{"compound": "KNiSe2", "space_group": "R-3m", "method": "r2SCAN+rVV10", "remark": "the magnetic order is undecided", "magnetization M [Bohr magnetons per atom]": 0.00}
{"compound": "CaPbEu₂Se₄", "space_group": "Pmmm, No. 47", "method": "DFT-r2SCAN", "magnetization M [Bohr magnetons per atom]": 0.00}
{"compound": "Mn₂Fe₂Si", "space_group": "P2₁2₁2₁, No. 19", "method": "DFT-r2SCAN", "remark": "the magnetic order is undecided", "magnetization M [Bohr magnetons per atom]": 2.37}
{"compound": "Cs2InCl5", "space_group": "P4/mmm", "method": "r2SCAN+rVV10", "magnetization M [Bohr magnetons per atom]": 0.00}
{"compound": "EuGdO₂Br", "space_group": "C2/m, No. 12", "method": "DFT-PBE", "magnetization M [Bohr magnetons per atom]": 0.00}
{"compound": "NaCaScO3", "space_group": "C2", "method": "DFT-r2SCAN", "magnetization M [Bohr magnetons per atom]": 0.00}
{"compound": "Rb₄Na₆Cd₂O₇", "space_group": "R-3, No. 148", "method": "DFT-r2SCAN", "magnetization M [Bohr magnetons per atom]": 0.00}
{"compound": "Na₂BaSn", "space_group": "Pmmn, No. 59", "method": "DFT-PBE", "magnetization M [Bohr magnetons per atom]": 0.00}